{"formula": "(2×1) Ge(100) with Cl on every dimer atom, one each", "case": "etch step (*Ge)2(*GeCl)GeCl + Cl2(g) → (*Ge)2GeCl2 + *GeCl2 (Cl2 breaking the Ge-Ge dimer bond), cell area 1.28 nm²", "xc": "r²SCAN+rVV10", "remark": "its electronic state is in doubt", "Ge-Cl distance at the transition state (a bond that the reaction forms, shorter of two) [Å]": 3.06, "Ge-Cl distance at the transition state (a bond that the reaction forms, longer of two) [Å]": 3.08, "Cl-Cl distance at the transition state (a bond that the reaction breaks) [Å]": 2.44, "Ge-Ge distance at the transition state (a bond that the reaction breaks) [Å]": 2.59, "lower bound on the transition state's imaginary frequency [cm-1]": 219}
{"formula": "Si(100)-(2×1), with one Cl on each dimer atom", "case": "reaction Cl* + GeH4 → H* + GeH3Cl, 1.18 nm² cell", "xc": "r²SCAN+rVV10", "Ge-Cl distance at the transition state (a bond that the reaction forms) [Å]": 2.59, "H-Si distance at the transition state (a bond that the reaction forms) [Å]": 1.59, "Cl-Si distance at the transition state (a bond that the reaction breaks) [Å]": 2.47, "Ge-H distance at the transition state (a bond that the reaction breaks) [Å]": 1.84, "lower bound on the transition state's imaginary frequency [cm-1]": 296, "zero-point correction to the transition-state energy (relative to the separated reactants) [eV]": 0.02}
{"formula": "Si0.5Ge0.5(100)-(2×1), with one H on each dimer atom", "case": "etch step (*Ge)2(*SiH)GeH + HCl(g) → (*Ge)2(*SiH)GeCl + H2(g) (HCl replacing H), cell area 1.22 nm²", "xc": "r²SCAN+rVV10", "remark": "one random arrangement of the alloy", "Ge-Cl distance at the transition state (a bond that the reaction forms) [Å]": 2.92, "H-H distance at the transition state (a bond that the reaction forms) [Å]": 0.83, "Cl-H distance at the transition state (a bond that the reaction breaks) [Å]": 1.93, "Ge-H distance at the transition state (a bond that the reaction breaks) [Å]": 1.93, "lower bound on the transition state's imaginary frequency [cm-1]": 557}